magnesium selenide (R3m) | mBJ | average electron effective mass: 0.27 m_e
Cd2Mg2Cs4Sb3As (Fmm2) | PBEsol (remark: doubtful: the gap is so narrow that the bands may be inverted) | average electron effective mass: 0.16 m_e
C14H4Se12 (P21), on the lattice of C14H4S12 | r2SCAN+D3(BJ) | average electron effective mass: 2.18 m_e
Ge2TiCl7F (Cm) | HSE06 (remark: doubtful) | average electron effective mass: 1.66 m_e
Be7HgS5Se3 (P3m1) | WC | average electron effective mass: 0.69 m_e
CrSnInF6 (P3) | r2SCAN+rVV10 (remark: doubtful) | average electron effective mass: 1.18 m_e
AlY3O6 (R3) | r²SCAN | average electron effective mass: 0.62 m_e
moganite (silicon dioxide), [010], [001] shear strain component = +3% | r²SCAN | average electron effective mass: 0.50 m_e; vs experimental value: SiO2 (amorphous): electron mass 0.5 m_e (film, tunnelling effective mass, thermally grown thin oxide, Fowler-Nordheim tunnelling)
VAuF6 (R-3) | r²SCAN | average electron effective mass: 3.33 m_e
Pd2TeSeO6 (Cm) | rVV10 | average electron effective mass: 1.02 m_e
titanium dichloride (Fmm2), -0.5% equibiaxial strain in (010) | OFR2 (remark: doubtful) | average electron effective mass: 1.11 m_e
LaSeBr (Pnma) | r²SCAN | average electron effective mass: 1.05 m_e
C10H4P2S2 (P2_1/c) | r2SCAN+D3(BJ) | average electron effective mass: 1.12 m_e
InLuCl6 (C2/c) | rev-vdW-DF2 | average electron effective mass: 0.84 m_e
Al3Ga5Se7S (P3m1), at 1.5 GPa | r²SCAN | average electron effective mass: 0.60 m_e
AgLi2F3 (P-3m1), at 4.5 GPa | EV93 | average electron effective mass: 1.21 m_e
Ga2TeSe4 (I4/m), +2% uniaxial strain along [001], other dimensions held | LDA | average electron effective mass: 0.23 m_e
lutetium tantalate (Cmc2_1), +3% [001] uniaxial strain | PBEsol | average electron effective mass: 1.62 m_e
AlGa4InN6 (P3) | MVS | average electron effective mass: 0.20 m_e
21H-silicon carbide, +2% (0001) biaxial strain, out-of-plane dimension fixed | GFN1-xTB (tight binding) | average electron effective mass: 0.70 m_e; vs experimental value: unstrained SiC (phase not stated): electron mass 0.6 m_e (mean value)
Al7As4Sb3 (R3) | HSE06 | average electron effective mass: 0.32 m_e
Ti3ZrO8 (Pm), +2.4% [010] uniaxial strain | r²SCAN (remark: doubtful) | average electron effective mass: 4.04 m_e
Pb3BaS4 (P4/mmm) | MS0 | average electron effective mass: 0.19 m_e
Zn4S2SeTe (P3m1), -1% [0001] uniaxial strain | GLLB-SC | average electron effective mass: 0.17 m_e
InAlSi2S6 (P312) | r2SCAN+D3(BJ) | average electron effective mass: 0.26 m_e
Sc3BiSeS5 (P21/m) | r²SCAN | average electron effective mass: 1.34 m_e
AlYCl6 (C2), +1% equibiaxial strain in (001) | rev-vdW-DF2 (remark: doubtful) | average electron effective mass: 1.17 m_e
C7H8Cl2O4 (C2), at 8 GPa | rVV10 (remark: doubtful) | average electron effective mass: 3.98 m_e
Al2SrP2 (P6_3/mmc) | MGGAC | average electron effective mass: 0.44 m_e
PbRb2Te2 (Ibam), -0.75% equibiaxial strain in (001) | r²SCAN (remark: doubtful) | average electron effective mass: 0.91 m_e
Rb2Se5 (C2/m) | PBEsol | average electron effective mass: 0.37 m_e
germanium(II) oxide (I4/m) | rev-vdW-DF2 | average electron effective mass: 0.78 m_e